According to rev-vdW-DF2, the band of the antisymmetric C-H stretch of CH3 bonded to O (one mode per cell) at the reacting site after the step O-H* + Hf(MeCp)2Me(OMe) → O-Hf(MeCp)2(OMe)* + CH4 on hydroxylated α-Al2O3(0001) surface with 15.3 bridging OH groups per nm² (1.4 nm² cell) (remark: the product may have lower forms) has a mean length of the stretching bonds of 1.105 Å.

According to rev-vdW-DF2//r²SCAN+rVV10, the reaction O-H* + Hf(NEtMe)4 → O-Hf(NEtMe)3* + HNEtMe (Hf(NEtMe)4 = tetrakis(ethylmethylamido)hafnium) at a full inhibitor layer of bis(dimethylamino)dimethylsilane (bound by SiMe2(NMe2)2 + H* → SiC4H12N* + C2H7N; 1.7 per nm²) on a-HfO2 with a surface OH coverage of 6.7 per nm² (1.19 nm² cell) (remark: not checked against measurements; a surface atom is drawn up, over an unknown barrier; an unconfirmed saddle; one patch of a glass that a learned potential made) has a transition-state energy (relative to the separated reactants) of 1.00 eV, an activation barrier (from the adsorbed state) of 1.85 eV and a shift of the transition-state energy by the inhibitor (inhibited less uninhibited surface, each at its best site) of 2.76 eV.

At the transition-state theory on RPBE with r²SCAN+rVV10's prefactor level, a single Ni adatom on Ru(0001) (remark: the same calculation in r2SCAN+rVV10 missed its lab check on barriers) shows a rate per path of hopping in the easiest direction (25 °C) of 4.3e+08 s⁻¹, a rate per path of hopping in the easiest direction (100 °C) of 2.7e+09 s⁻¹, a rate per path of hopping in the easiest direction (250 °C) of 2.1e+10 s⁻¹ and a rate per path of hopping in the easiest direction (400 °C) of 6.7e+10 s⁻¹.

According to HSE, polar o-HfO2 co-doped on the cation sublattice with Al (6.25%) and V (6.25%) (stress-free, one quasi-random Hf28Al2V2O64 cell, single domain, axis 1 the long one and 3 along the polarization as counted from fluorite) (remark: not checked against measurements; the polar phase is strongly distorted; uncertain, as one strain is very soft) has a piezoelectric constant d33 of -12.0 pm/V, a piezoelectric constant d31 of -38.0 pm/V, a piezoelectric constant d32 of 5.3 pm/V, a piezoelectric constant d15 of -50.8 pm/V and a piezoelectric constant d24 of 8.6 pm/V.

According to r²SCAN ΔSCF on r²SCAN+rVV10 geometries, an O atom (bonded to C and Si, and to Si of the surface; one of 3 alike) of intact adsorbed Si(OEt)4 on uncovered (111) face of CoSi2 with a terminal silicon–cobalt–silicon trilayer (coverage 0.91 per nm²) (remark: not checked against measurements) has a core-level O 1s binding-energy shift (relative to O bonded to C and Si in gaseous Si(OEt)4, after adding the adsorbate-free surface's work function) of 0.40 eV, an initial-state part of the O 1s shift (relative to O bonded to C and Si in gaseous Si(OEt)4, after adding the adsorbate-free surface's work function) of 3.19 eV and a final-state (screening) part of the O 1s shift (relative to O bonded to C and Si in gaseous Si(OEt)4, after adding the adsorbate-free surface's work function) of -2.79 eV.

At the ωB97M-V//PBE0-D3(BJ) level, the gas-phase reaction MoCl4(OiPr) → MoCl3(OiPr) + Cl shows a bond dissociation enthalpy at 298 K of 224.5 kJ/mol, a Gibbs energy of reaction at 298 K and 1 bar of 182 kJ/mol, a Gibbs energy of reaction at 500 K and 1 bar of 154 kJ/mol and a Gibbs energy of reaction at 700 K and 1 bar of 126 kJ/mol.

According to B2GP-PLYP-D3(BJ)//ωB97X-D3(BJ), the gas-phase dipolar dissociation e⁻ + W(CO)4(OH2) → W(CO)4⁻ + H2O⁺ + e⁻ (remark: not checked against measurements) has a thermochemical threshold energy at 0 K of 11.71 eV.

According to rev-vdW-DF2, NO adsorbed on Al-terminated Al3Ti(110) (remark: this method missed its lab check) has an adsorption energy (negative if bound) of -3.09 eV and a formation energy (against NH3(g), H2O(g) and H2(g)) of 1.13 eV.

According to r²SCAN-D4//ωB97X-D3(BJ), the gas-phase ion-pair formation e⁻ + NbOCl2 → NbOCl⁺ + Cl⁻ + e⁻ (remark: not checked against measurements) has a thermochemical threshold energy at 0 K of 9.22 eV.

At the transition-state theory on r²SCAN+rVV10 level, the reaction HfCp(NMe2)3 → C11H22HfN3* + H* (by C-H scission; HfCp(NMe2)3 = (cyclopentadienyl)tris(dimethylamido)hafnium) at a full inhibitor layer of isopropanol (bound by iPrOH → C3H7O* + ½ H2; 4.0 per nm²) on clean (110) facet of W (1.48 nm² cell, gas at 10 Pa) (remark: not checked against measurements; assumes that the H is carried off; the top may be a constrained point on the way into the layer; with estimated vibrations) shows a log10 of the net rate per site in s⁻¹, ignoring competing reactions (150 °C) of -17.4, a log10 of the net rate per site in s⁻¹, ignoring competing reactions (250 °C) of -15.4 and a log10 of the net rate per site in s⁻¹, ignoring competing reactions (350 °C) of -14.1.

According to HSE06 (relaxed in HSE06), N on O's site in amorphous In-Ga-Zn oxide (In:Ga:Zn = 2:1:1) (at an O site originally bonded to In at 2.10 Å, In at 2.17 Å, In at 2.19 Å, In at 2.38 Å) (remark: a learned potential made the glass; not checked against measurements, and a related check on crystals missed; one site in one model; includes a lasting rearrangement of the glass) has an effective correlation energy U of -0.13 eV.

According to RPBE, the Si adatom on Mo/Si-terminated A15 Mo3Si(211) (ideal cut, lowest-energy termination) (remark: the same calculation in r2SCAN missed its lab check on pure metals' adatoms; a lower path may exist; this ideal face wouldn't be stable in equilibrium) has a migration barrier (along [01-1]) of 1.47 eV.

According to harmonic transition-state theory on r²SCAN+rVV10//rev-vdW-DF2, the reaction Ir(EtCp)(cod)* → Ir(cyclo[C(CHCH3)CHCHCHCH])(cod)* + H* on Ir(111) precovered with 3.7 NH per nm² (1.61 nm² cell, cod: 1,5-cyclooctadiene) (remark: the same calculation in rev-vdW-DF2 missed its lab check on clean surfaces' barriers; the search may have missed a lower arrangement of the layer; any barrier to entering the layer is left out; may be too fast, as any rise to the separated fragments isn't counted) has a log10 of the reaction probability per collision from the gas (300 °C, if the layer doesn't block it) of -0.1.

According to CCSD(T)//ωB97X-D3(BJ), the gas-phase dissociative electron attachment e⁻ + SbFBr → SbF⁻ + Br (remark: not checked against measurements) has a thermochemical threshold energy at 0 K of 1.44 eV.

At the r²SCAN ΔSCF on r²SCAN+rVV10 geometries level, an N atom (bonded to 2 C and Si) of intact adsorbed SiH3(NiPr2) on clean RuAl(110) slab (coverage 1.00 per nm²) (remark: its lab check passed, but had no case like this; at best metastable, as a reacted form is lower) shows a core-level N 1s binding energy (from the Fermi level, calibrated to one measured line) of 398.43 eV.

At the LAK ΔSCF on r²SCAN geometries level, an O atom (of a hydroxyl; neighbours Ga at 2.03 Å (which has 6 O), In at 2.18 Å (4 O), In at 2.22 Å (6 O); H at 0.971 Å; 0.97 Å from the defect) at interstitial H (charge -1; as a hydroxyl; nearest metals Ga at 2.3 Å, In at 2.5 Å, In at 2.5 Å, In at 2.8 Å and Ga at 2.9 Å) in amorphous 3:1:1 indium-gallium-zinc oxide (remark: a learned potential made the glass; it may ionize in a larger cell; metals trap two of the electrons, and in HSE06 such forms are almost never as stable as charge +1; includes a lasting rearrangement of the glass; without the cell's charged background, about 0.2 eV higher per unit of positive charge) shows a core-level O 1s binding-energy shift (relative to its element's mean in the defect-free film) of 1.55 eV.

According to LDA, germanium-alloyed rutile TiO2 containing 5 Ge in place of Ti per 8 formula units (one quasi-random cell, stress-free, space group Immm, the ideal rutile cell's axes a ≤ b) (remark: the same calculation in r2SCAN+rVV10 missed its lab check; undoped rutile TiO2 comes out much too soft) has a soft-mode frequency along a of 73 cm-1, a soft-mode frequency along b of 73 cm-1, a soft-mode frequency along c of 393 cm-1, a soft-mode share of the ionic permittivity along a of 0.18, a soft-mode share of the ionic permittivity along b of 0.18 and a soft-mode share of the ionic permittivity along c of 0.89.

At the HSE06 + Boltzmann transport with a constant relaxation time level, ZrIr (Cmcm) (r2SCAN structure, axes a < c < b) (remark: the same calculation in r2SCAN missed its lab check on Hall coefficients for a constant mean free path; a component's sign depends on the scattering that is assumed; so anisotropic that a polycrystal's value can lie far from the mean) shows an ordinary weak-field Hall coefficient at 295 K (negative if electron-like) (field along a) of 19.1 ×10⁻¹⁰ m³/C, an ordinary weak-field Hall coefficient at 295 K (negative if electron-like) (field along b) of -0.356 ×10⁻¹⁰ m³/C, an ordinary weak-field Hall coefficient at 295 K (negative if electron-like) (field along c) of 2.21 ×10⁻¹⁰ m³/C and an ordinary weak-field Hall coefficient at 295 K (negative if electron-like) (averaged over directions) of 6.97 ×10⁻¹⁰ m³/C.

According to rev-vdW-DF2//r²SCAN+rVV10, an inhibitor layer of (dimethylamino)trimethylsilane (bound by SiMe3(NMe2) → SiC5H14N* + ½ H2) on clean (100) facet of Cu (1.01 nm² cell) (remark: r2SCAN+rVV10 missed its lab check on layers' densities and losses; the full layer is unfavourable at 200 °C and 100 Pa) has a saturation coverage (until sites run out or further molecules gain over 0.5 eV less than the first) of 2.0 molecules per nm².

At the B2GP-PLYP-D3(BJ)//ωB97X-D3(BJ) level, the gas-phase dissociative electron attachment e⁻ + (CF3)2C=CH2 → (CF3)2CCH + H⁻ (parent molecule: hexafluoroisobutene) (remark: not checked against measurements) shows a thermochemical threshold energy at 0 K of 4.31 eV.

According to r²SCAN ΔSCF on r²SCAN+rVV10 geometries, a Cl atom (in C2H5Cl3Mo; bonded to Mo; accepting an H bond from O) of the adsorbed product of the step O-MoCl4* + BEt3 → O-MoEtCl3* + BEt2Cl (earlier: MoCl5 binds at O-H and loses Cl as HCl) on (101) surface of α-cristobalite SiO2 with a single-silanol density of 4.9 nm⁻² (coverage 0.61 per nm²) (remark: not checked against measurements; the product may have lower forms) has a core-level Cl 2p3/2 binding-energy shift (relative to Cl bonded to H in gaseous HCl) of -2.17 eV, an initial-state part of the Cl 2p3/2 shift (relative to Cl bonded to H in gaseous HCl) of 0.30 eV and a final-state (screening) part of the Cl 2p3/2 shift (relative to Cl bonded to H in gaseous HCl) of -2.47 eV.

At the r²SCAN+rVV10//rev-vdW-DF2 level, the surface reaction Al(CH3CH(CH2)CH3)2(ads) + RhCl3(ads) → Al(CH3CH(CH2)CH3)2Cl(ads) + RhCl2(ads) on Al/Rh-terminated RhAl(110) (remark: the same calculation in rev-vdW-DF2 missed its lab check) shows an activation barrier from the separately adsorbed reactants of 0.88 eV.

At the ωB97M-V//r²SCAN+rVV10 level, the reaction Ga* + F* + CH4(g) → Ga(CH3)* + HF(g) at a top Ga atom (originally bonded to 5 F) on amorphous GaF3 (1.39 nm² cell) (remark: not checked against measurements; one site of one small amorphous model) shows a reaction energy of the ligand's uptake of 0.33 eV.

At the one-shot HSE06 on r²SCAN+rVV10 orbitals and geometries level, a Pca2_1 ZrO2 (001) slab in vacuum (6 cation layers) (polar axis c, bare, faces named by its polarization as cut) (remark: not checked against measurements; the film left that phase as it relaxed, and what it became depends on the search; the k-mesh can miss a band edge) shows an ionisation energy (polarization's positive face) of 8.23 eV, an ionisation energy (polarization's negative face) of 8.23 eV, an electron affinity (polarization's positive face) of 2.84 eV, an electron affinity (polarization's negative face) of 2.84 eV and a calculated band gap (counting any surface states) of 5.39 eV.

According to ωB97X-D3(BJ), the transition state of the gas-phase abstraction SiBr4 + CH3 → SiBr3 + CH3Br (doublet path) has a Si-Br distance (breaking bond) of 2.54 Å, a Si-Br Mayer bond order (breaking bond) of 0.68, a C-Br distance (forming bond) of 2.08 Å and a C-Br Mayer bond order (forming bond) of 0.71.

At the r²SCAN level, Cu2TiAl (Fm-3m) (remark: not checked against measurements) shows a share of the projected density of states at the Fermi level (Ti s orbitals) of 3 %, a share of the projected density of states at the Fermi level (Ti p orbitals) of 1 %, a share of the projected density of states at the Fermi level (Ti d orbitals) of 64 %, a share of the projected density of states at the Fermi level (Al p orbitals) of 11 %, a share of the projected density of states at the Fermi level (Cu s orbitals) of 3 % and a share of the projected density of states at the Fermi level (Cu p orbitals) of 5 %.

At the PBEsol + non-self-consistent spin-orbit coupling on rescaled r²SCAN geometries level, a freestanding 3.05 nm (110) film of niobium metal (Im-3m) (13 atomic layers, 300 K, current along [1-1-1]) (remark: not checked against measurements) shows a ballistic conductance per width (Fermi level shifted by -0.2 eV) of 63.5 G₀/nm, a ballistic conductance per width (Fermi level shifted by -0.1 eV) of 63.0 G₀/nm, a ballistic conductance per width (Fermi level shifted by +0.1 eV) of 54.8 G₀/nm and a ballistic conductance per width (Fermi level shifted by +0.2 eV) of 51.1 G₀/nm.

According to r²SCAN, an O atom (bonded to 2 Ga and 2 Zn; 3.84 Å from the defect) at an O vacancy (charge +2; the missing O was bonded to 1 In, 2 Ga and 1 Zn; nearest metals Ga at 2.1 Å, Ga at 2.2 Å, In at 2.5 Å, Zn at 2.8 Å and Ga at 3.7 Å) in low-density amorphous InGaZnO4 (5.53 g/cm³) (remark: not checked against measurements; a learned potential made the glass; without the cell's charged background, about 0.2 eV higher per unit of positive charge; with the core hole its sign may differ) has an initial-state O 1s binding-energy shift (relative to its element's mean in the defect-free film) of 0.89 eV and an initial-state O 1s binding-energy shift (relative to the same atom without the defect) of 0.08 eV.

According to B2GP-PLYP-D3(BJ)//ωB97X-D3(BJ), the gas-phase dissociative ionization e⁻ + SiH2(OtBu) → SiH2⁺ + OtBu + 2 e⁻ (remark: not checked against measurements) has a thermochemical threshold energy at 0 K of 12.79 eV.

At the ωB97M-V without VV10//ωB97X-D3(BJ) level, gaseous MoCl3(NH2) (name: amidotrichloromolybdenum) shows a dipole moment of 3.52 D.

At the CCSD(T)//PBE0-D3(BJ) level, the gas-phase reaction LaCl2(NCO) → LaCl2 + NCO (remark: not checked against measurements) shows a bond dissociation enthalpy at 298 K of 505.6 kJ/mol.

At the r²SCAN+rVV10 level, B-doped layered hexagonal Al0.75Sc0.25N (8.33% of cation sites, layers held flat) (clamped to the wurtzite phase's (0001) plane at -1% biaxial strain, one quasi-random Al32Sc12B4N48 cell) shows an effective coordination number of Al of 3.5, a mean bond length of Al of 1.842 Å, an effective coordination number of B of 2.9, a mean bond length of B of 1.495 Å, an effective coordination number of Sc of 4.2 and a mean bond length of Sc of 2.047 Å.